Compound	Symmetry	System	Functional	Remark	Result
CuBC4N4	P-43m	Se substituting for N, 12.5% Se	HLE17	-	net spin moment of the cell 0.998 μB; largest spin moment on one atom 0.572 μB
trigonal Ba3Y2MoO9	P-3m1	neutral antisite yttrium on the barium sublattice (Y(Ba)) (site 1 of 2), 30-atom cell	TM	-	net spin moment of the cell 1.001 μB; largest spin moment on one atom 0.387 μB
Sr6Sn2O	P21/c	neutral Sr vacancy (site 2 of 3), 36-atom cell	HSEsol	doubtful	net spin moment of the cell 2 μB
rhombohedral PbB2ZrO6	R-3	neutral missing boron atom (V(B)), 30-atom cell	r²SCAN	-	net spin moment of the cell 1 μB; largest spin moment on one atom 0.221 μB
hexagonal NaLiTe	P-62m	bismuth-for-tellurium substitution (Bi(Te)) (next to 6 Li and 3 Na), 5.56% Bi	HSE06	-	net spin moment of the cell 1 μB; largest spin moment on one atom 0.313 μB
Al5NAs3Sb	P1	Si substituting for Sb, 1 in 4	GGA-PBEsol	doubtful	net spin moment of the cell 0.333 μB; largest spin moment on one atom 0.046 μB
Ag4Mn3Te8	R-3m	Cr substituting for Mn, 1 in 6	HISS	-	net spin moment of the cell 20.91 μB; largest spin moment on one atom 4.460 μB
tetragonal Co3NiAl4	P4/mmm	neutral missing aluminum atom (V(Al)) (next to 8 Co), 32-atom cell	GGA-PBEsol	doubtful	net spin moment of the cell 0.001 μB